Calculated properties

When the band of the O-H stretch of weakly hydrogen-bonded OH bonded to Al and Si (one mode per cell) at the reacting site after the step O-SiMe3* + AlMe2(OiPr) → O-AlMe(OiPr)* + SiMe4 (earlier: SiMe3(NMe2) binds at O-H and loses NMe2 as HNMe2) on α-cristobalite SiO2(101) with 4.9 single silanols per nm² (1.6 nm² cell) is calculated with DFT (PBEsol) (remark: such values missed their lab check in r2SCAN+rVV10; the product may have lower forms), the harmonic wavenumber is 3425 cm-1.